Calculations on the reaction Si-H + H2O → Si-OH + H2 of one molecule with one Si-H bond in amorphous hydrogenated silicon carbide (a-SiC:H) containing 42 at.% hydrogen (Si40C44H60 model) (one 1.48 Å bond taken as typical, bond lengths at the attacked Si: 1.48 Å to H and 1.87, 1.89, 1.90 Å to C, outgoing H attached to 1 Si) with r²SCAN on r²SCAN+rVV10 geometries (remark: barely checked against measurements; the glass is a bond-switching model; other bonds change too; probably about 0.2 eV too low, to judge by coupled cluster on molecules) yield a transition state energy ETS (referenced to the free gas and pristine glass) of 2.53 eV and an activation energy Ea from the lowest-energy pre-reaction state at the bond of 2.68 eV.

With HSE06-D3(BJ)//r²SCAN+rVV10, we obtain for the reaction O-H* + Hf(NEtMe)4 → O-Hf(NEtMe)3* + HNEtMe (Hf(NEtMe)4 = tetrakis(ethylmethylamido)hafnium) at a full inhibitor layer of (dimethylamino)trimethylsilane (bound by SiMe3(NMe2) + H* → SiC3H9* + C2H7N; 2.8 per nm²), less one molecule per cell, on amorphous SiO2 with 4.1 OH/nm² (cell footprint 1.45 nm²) (remark: not checked against measurements; from a constrained structure, not a true saddle; one patch of a glass that a learned potential made; the slab has a lower form) an apparent barrier (transition state vs. separated reactants) of -0.50 eV and a ΔE‡ (from the adsorbed state) of 0.42 eV.

With optB88-vdW//r²SCAN+rVV10, we obtain for the reaction AlMe2(OiPr) → AlMe(OiPr)* + Me* (AlMe2(OiPr) = isopropoxodimethylaluminium) at a full inhibitor layer of butanethiol (bound by BuSH → C4H9S* + ½ H2; 6.1 per nm²), less one molecule per cell, on bare Cu(111) (1.48 nm² cell) (remark: not checked against measurements) an apparent barrier (transition state vs. separated reactants) of 0.59 eV, a ΔE‡ (from the adsorbed state) of 1.54 eV, an increase in TS energy caused by the inhibitor, relative to the uninhibited surface, each at its best site of 1.38 eV and an E(adsorbed products) − E(separated reactants) of -0.42 eV.

With HSE06-D3(BJ)//r²SCAN+rVV10, we obtain for the reaction HfCl4 → HfCl3* + Cl* at a full inhibitor layer of (dimethylamino)trimethylsilane (bound by SiMe3(NMe2) → SiC3H9* + C2H6N*; 0.8 per nm²) on bare amorphous HfO2 (1.19 nm² cell) (remark: not checked against measurements; from a constrained structure, not a true saddle; one patch of a glass that a learned potential made) an apparent barrier (transition state vs. separated reactants) of -3.37 eV, a ΔE‡ (from the adsorbed state) of 0.10 eV and an increase in TS energy caused by the inhibitor, relative to the uninhibited surface, each at its best site of 0.58 eV.

With optB88-vdW//r²SCAN+rVV10, we obtain for the reaction RuO4 → RuO3* + O* at a full inhibitor layer of HCOOH (bound by HCOOH → CHO2* + ½ H2; 5.6 per nm²), less one molecule per cell, on bare TiN(100) (1.78 nm² cell) (remark: not checked against measurements) an apparent barrier (transition state vs. separated reactants) of -3.68 eV, a ΔE‡ (from the adsorbed state) of 0.50 eV, an increase in TS energy caused by the inhibitor, relative to the uninhibited surface, each at its best site of 2.39 eV and an E(adsorbed products) − E(separated reactants) of -3.77 eV.

Calculations on the reaction [S]* + MoO2Cl2 → Cl* + [S]MoO2Cl* at a full inhibitor layer of butanethiol (bound by BuSH → C4H9* + S* + ½ H2; 2.7 per nm²) on clean tungsten (110) surface (cell footprint 1.48 nm²) with r²SCAN+rVV10 (remark: not checked against measurements; the top may be a constrained point on the way into the layer) yield an apparent barrier (transition state vs. separated reactants) of -0.63 eV.

Calculations on the reaction N-H* + Ru(tmm)(CO)3 → N-Ru(CO)3(tmm·H)* (Ru(tmm)(CO)3 = tricarbonyl(trimethylenemethane)ruthenium) at a full inhibitor layer of methanesulfonic acid (bound by MeSO3H + NH2* → CH3SO3* + NH3; 3.4 per nm²) on amorphous Si3N4 with 4.3 NH2 and 4.3 NH per nm² (1.16 nm² cell) with r²SCAN+rVV10 (remark: not checked against measurements; a higher saddle may lie on the way; from a constrained structure, not a true saddle; its edge-sharing tetrahedra may be unusually reactive; one patch of a glass that a learned potential made; the slab has a lower form; the true top may be higher) yield an apparent barrier (transition state vs. separated reactants) of 2.15 eV, a ΔE‡ (from the adsorbed state) of 2.83 eV and an increase in TS energy caused by the inhibitor, relative to the uninhibited surface, each at its best site of 1.78 eV.

With rev-vdW-DF2//r²SCAN+rVV10, we obtain for the reaction Hf(NMe2)4 → C8H23HfN4* + H* (by C-H scission; Hf(NMe2)4 = tetrakis(dimethylamido)hafnium) at a full inhibitor layer of butanal (bound by butanal → C4H7O* + ½ H2; 3.8 per nm²) on clean ruthenium (0001) surface (cell footprint 1.57 nm²) (remark: not checked against measurements) an apparent barrier (transition state vs. separated reactants) of 0.73 eV, a ΔE‡ (from the adsorbed state) of 1.36 eV and an increase in TS energy caused by the inhibitor, relative to the uninhibited surface, each at its best site of 3.56 eV.

With optB88-vdW//r²SCAN+rVV10, we obtain for the reaction [C2H3O2]* + WF6 → F* + [C2H3O2]WF5* at a full inhibitor layer of acetic acid (bound by AcOH + OH* → C2H3O2* + H2O; 5.4 per nm²), less one molecule per cell, on amorphous Al2O3 with 7.2 OH/nm² (cell footprint 1.11 nm²) (remark: not checked against measurements; one patch of a glass that a learned potential made; the reference layer relaxed to a lower form; the slab has a lower form) an apparent barrier (transition state vs. separated reactants) of 0.07 eV, a ΔE‡ (from the adsorbed state) of 0.73 eV and an E(adsorbed products) − E(separated reactants) of -0.14 eV.

Calculations on the reaction Mo(CO)6 → Mo(CO)5* + CO* at a full inhibitor layer of butanethiol (bound by BuSH → C4H9S* + ½ H2; 5.9 per nm²) on clean molybdenum (110) surface (cell footprint 1.54 nm²) with optB88-vdW//r²SCAN+rVV10 (remark: not checked against measurements; a higher saddle may lie on the way; the inhibitors move aside, over an unknown barrier; the top may be a constrained point on the way into the layer) yield an apparent barrier (transition state vs. separated reactants) of 1.97 eV and an increase in TS energy caused by the inhibitor, relative to the uninhibited surface, each at its best site of 6.28 eV.

Calculations on the reaction Si-O + HCl → Si-Cl + H-O of one molecule with one Si-O bond in organosilicate glass (SiCOH) with CH2 as a quarter of its bridges (modelled as Si32C16O48H32) (at one 1.63 Å bond picked for a low transition state, with the attacked Si bonded to 2 O and 2 C, and the leaving O to 2 Si at an angle of 134° to the bond) with r²SCAN on r²SCAN+rVV10 geometries (remark: barely checked against measurements; the glass is a bond-switching model; probably about 0.2 eV too low, to judge by coupled cluster on molecules; the attacked bond doesn't fully break) yield a transition state energy ETS (referenced to the free gas and pristine glass) of 1.12 eV and an activation energy Ea from the lowest-energy pre-reaction state at the bond of 1.34 eV.

With rev-vdW-DF2 on r²SCAN+rVV10 geometries, we obtain for the reaction Ge-O + H2 → Ge-H + H-O of one molecule with one Ge-O bond in a-GeO2 (for one representative 1.75 Å Ge–O bond, attacked Ge coordinated by 4 O, leaving O by 2 Ge, Ge–O–Ge angle 132°) (remark: barely checked against measurements; a learned potential made the glass; probably about 0.2 eV too low, to judge by coupled cluster on molecules; reducing the cations instead may be far more favourable) a transition state energy ETS (referenced to the free gas and pristine glass) of 1.92 eV and an activation energy Ea from the lowest-energy pre-reaction state at the bond of 2.01 eV.